Computed values

r2SCAN+rVV10 predicts that initially bare Pd(111), after adsorbing 3.8 H per nm² (0.79 nm² cell) (remark: from a provisional projection; its electronic state is in doubt; r2SCAN+rVV10's magnetism here may be an artefact) has a back-bond strength as mean ICOHP before modification, Pd–Pd bonds that stay intact at surface Pd bonding to 1 added H of -0.91 eV and a mean ICOHP of remaining palladium–palladium back bonds after the modification at surface Pd attached to 1 added H of -0.83 eV.